Calculated properties

* monoclinic Sn3Mn2O8 [C2/m], (31-1) surface, O termination above SnO2, from the bulk band edges: HSE06 hybrid DFT conduction band minimum below the vacuum level 4.42 eV
* hexagonal gallium telluride [P63/mmc], (0001) surface, Te termination above Ga, from the bulk band edges: r2SCAN+rVV10 conduction band minimum below the vacuum level 4.17 eV
* rhombohedral SnInCo3S2 [R-3m], (01-12) surface, CoInSn termination above S, from the bulk band edges: HSE06 hybrid DFT conduction band minimum below the vacuum level 3.56 eV
* hexagonal NbNaS2 [P63/mmc], (10-14) surface, S termination above S and Na2Nb2, from the bulk band edges: HSE06 hybrid DFT conduction band minimum below the vacuum level 2.65 eV
* La4Bi2S9 [Pnma], (201) surface, ending in LaS over S and La, from the bulk band edges: r2SCAN+rVV10 conduction band minimum below the vacuum level 4.47 eV
* CuTi2O2(PO4)2 [P21/c], (100) surface, ending in half a plane of Cu over O, from the bulk band edges: r2SCAN meta-GGA conduction band minimum below the vacuum level 6.28 eV
* monoclinic ordered Hf0.5Ti0.5O2 [P2/c], (010) surface, 2 O termination above Hf, from the bulk band edges: r2SCAN meta-GGA conduction band minimum below the vacuum level 4.75 eV
* tetragonal lead tellurite, (100) surface, O termination above O and Pb2Te2, from the bulk band edges: r2SCAN meta-GGA conduction band minimum below the vacuum level 2.65 eV
* orthorhombic Sn2Pt2VSc [Pmn21], (011) surface, ScPt0.5 (out of ScPtSn) termination above Sn, from the bulk band edges: HSE06 hybrid DFT conduction band minimum below the vacuum level 2.95 eV
* triclinic Mo3MgS4 [P-1], (100) surface, Mg termination above S, from the bulk band edges: r2SCAN meta-GGA conduction band minimum below the vacuum level 3.41 eV
* monoclinic Ni2Ba2ClF7 [P21/m], (001) surface, Cl termination above Ba, from the bulk band edges: r2SCAN+U conduction band minimum below the vacuum level 1.94 eV
* triclinic Ba3Nb2O18P4 [P-1], (010) surface, half a layer of BaO2 termination above O, from the bulk band edges: r2SCAN meta-GGA conduction band minimum below the vacuum level 2.91 eV
* cubic FeKCs2F6 [Fm-3m], (111) surface, half a layer of K termination above Cs, from the bulk band edges: r2SCAN+U conduction band minimum below the vacuum level 1.38 eV
* rhombohedral ordered Mg0.5Cd0.5Se [R3m], (10-14) surface, half a layer of MgCd termination above 2 Se, from the bulk band edges: HSE06 hybrid DFT conduction band minimum below the vacuum level 4.46 eV
* orthorhombic DyCs2Cl5 [Pnma], (001) surface, Cs termination above Cl and 2 Cl, from the bulk band edges: HSE06 hybrid DFT (remark: 4f levels left out) conduction band minimum below the vacuum level 1.00 eV
* orthorhombic rubidium tetrafluoroborate (RbBF4) [Pnma], (100) surface, Rb termination above F, from the bulk band edges: r2SCAN meta-GGA conduction band minimum below the vacuum level -0.52 eV
* stoiberite (V2Cu5O10), (001) surface, Cu termination above 2 O, CuO and CuVO, from the bulk band edges: HSE06 hybrid DFT conduction band minimum below the vacuum level 4.44 eV
* NiSiO3 [C2/c], (100) surface, ending in half a plane of Ni over 2 O, from the bulk band edges: r2SCAN+U conduction band minimum below the vacuum level 2.06 eV
* monoclinic Ca2O5S [C2/m], (100) surface, O termination above 2 O, S, O, Ca and Ca, from the bulk band edges: r2SCAN meta-GGA conduction band minimum below the vacuum level 3.22 eV
* monoclinic Hf4Ca4O11 [Pm], (010) surface, 2 O termination above 2 Hf, 2 O and Ca2O2, from the bulk band edges: HSE06 hybrid DFT conduction band minimum below the vacuum level 1.13 eV
* La2WO6 [Pmn21], (100) surface, ending in 2 O over La2WO2, from the bulk band edges: r2SCAN meta-GGA conduction band minimum below the vacuum level 4.19 eV
* BaGe(AsO4)2 [C2/m], (100) surface, ending in O over O and As, from the bulk band edges: HSE06 hybrid DFT conduction band minimum below the vacuum level 4.92 eV
* BaUTiO6 [P21/c], (011) surface, ending in O over O and Ba, from the bulk band edges: HSE06 hybrid DFT conduction band minimum below the vacuum level 2.83 eV
* hexagonal K2SiF6 [P63mc], (21-30) surface, ending in F over F, half a plane of F, half a plane of K, half a plane of F, F, KSi and F, from the bulk band edges: r2SCAN meta-GGA conduction band minimum below the vacuum level 0.25 eV
* Mg2OS [Pmmn], (101) surface, ending in S over MgO, from the bulk band edges: HSE06 hybrid DFT conduction band minimum below the vacuum level 2.23 eV
* monoclinic SnCdCu2Te3S [Cm], (010) surface, CdSnTeS termination above Cu, from the bulk band edges: HSE06 hybrid DFT conduction band minimum below the vacuum level 4.50 eV
* monoclinic tin sesquisulfide (Sn2S3) [P21/m], (100) surface, S (out of SnS) termination above Sn, from the bulk band edges: HSE06 hybrid DFT conduction band minimum below the vacuum level 5.31 eV; vs measured: Sn2S3 (Pnma): electron affinity 3.56 eV (single crystal, 300 K, XPS and IPES)
* A-type dysprosia, (0001) surface, O termination above Dy, from the bulk band edges: HSE06 hybrid DFT (remark: 4f levels left out) conduction band minimum below the vacuum level 1.40 eV
* orthorhombic H3OCdCl3 [Pnma], (001) surface, H2Cl termination above O, from the bulk band edges: HSE06 hybrid DFT conduction band minimum below the vacuum level 3.09 eV
* trigonal ordered Mg0.2Zn0.8S [P3m1], (11-20) surface, MgZn4S5 termination above MgZn4S5, from the bulk band edges: r2SCAN meta-GGA conduction band minimum below the vacuum level 3.43 eV
* orthorhombic Sr2BN2Cl [Pnma], (100) surface, Cl termination above Sr, from the bulk band edges: r2SCAN meta-GGA conduction band minimum below the vacuum level 1.01 eV
* orthorhombic AlSr3As3 [Cmce], (201) surface, Sr termination above As, Sr, As, Al, Sr, As and Sr, from the bulk band edges: r2SCAN+rVV10 conduction band minimum below the vacuum level 2.21 eV